Simulation summary

SCAN run on SbAlPAs in P-4m2, tetragonal finished: calculated bandgap energy = 0.00 eV
HSE06 run on Y4ScInN6 in Pm, monoclinic finished: calculated bandgap energy = 1.60 eV
LDA run on BaMnSn in P4/nmm finished: calculated bandgap energy = 0.00 eV
N12 run on Mg3GeN in Pm-3m, cubic finished: calculated bandgap energy = 0.00 eV
PBEsol run on LiHfPtIn in F-43m, on the lattice of LiHfPtAl finished: calculated bandgap energy = 1.34 eV
HSE06 run on chalcopyrite CuInSe2 finished: calculated bandgap energy = 0.76 eV [experiment: band gap = 1.03 eV]
HSE06+D3 run on rhombohedral WS2, -0.8% uniaxial strain along [1-100] finished: calculated bandgap energy = 1.73 eV [experiment: unstrained WS2 (3R, R3m): optical gap = 2.07 eV]
HSE06+D3(BJ) run on NbS2F2 in P-1, triclinic finished: calculated bandgap energy = 2.65 eV